Q: What does r2SCAN+rVV10 give for Bi2Ge3S6 (R3m)?
A: The nearest neighbours (Ge–S) is 2.49 Å and the nearest neighbours (Bi–S) is 2.71 Å.

Q: What does r2SCAN give for monoclinic RuCaGe2 (#11)?
A: The nearest neighbours (Ru–Ge) is 2.40 Å and the nearest neighbours (Ca–Ge) is 3.12 Å.

Q: What does r2SCAN+U+rVV10 give for cubic VNa6I8 (#225)?
A: The nearest neighbours (V–I) is 2.92 Å and the nearest neighbours (Na–I) is 3.16 Å.

Task: estimate the r2SCAN+U result for monoclinic Ti17O24N6 (#5).
Answer: nearest neighbours (Ti–O) 1.75 Å and nearest neighbours (Ti–N) 1.90 Å

Task: estimate the r2SCAN result for rhombohedral Ta3Zn2Bi3O14 (#166).
Answer: nearest neighbours (Zn–O) 1.86 Å, nearest neighbours (Ta–O) 1.97 Å and nearest neighbours (Bi–O) 2.40 Å

Q: What does r2SCAN+U give for monoclinic MnNiNa2O4 (#10)?
A: The nearest neighbours (Mn–O) is 1.91 Å, the nearest neighbours (Ni–O) is 2.05 Å and the nearest neighbours (Na–O) is 2.27 Å.

Q: What does r2SCAN give for orthorhombic Zn6Ca5Sr (#65)?
A: The nearest neighbours (Ca–Zn) is 3.13 Å and the nearest neighbours (Sr–Zn) is 3.25 Å.

Task: estimate the r2SCAN result for cubic ZnMgSi (#216).
Answer: nearest neighbours (Mg–Si) 2.62 Å and nearest neighbours (Zn–Si) 2.62 Å

Task: estimate the r2SCAN result for rhombohedral ScMg2BiO6 (#146).
Answer: nearest neighbours (Mg–O) 2.04 Å, nearest neighbours (Sc–O) 2.06 Å and nearest neighbours (Bi–O) 2.08 Å

Q: What does r2SCAN+rVV10 give for monoclinic La4AsPTe2 (#10)?
A: The nearest neighbours (La–P) is 3.00 Å, the nearest neighbours (La–As) is 3.04 Å and the nearest neighbours (La–Te) is 3.26 Å.

Task: estimate the r2SCAN+rVV10 result for monoclinic NbP2NCl12 (#15).
Answer: nearest neighbours (P–N) 1.55 Å, nearest neighbours (P–Cl) 1.96 Å and nearest neighbours (Nb–Cl) 2.36 Å

Task: estimate the r2SCAN result for orthorhombic ZnRh3Sr3 (#63).
Answer: nearest neighbours (Rh–Zn) 2.58 Å, nearest neighbours (Rh–Rh) 2.62 Å and nearest neighbours (Sr–Rh) 3.01 Å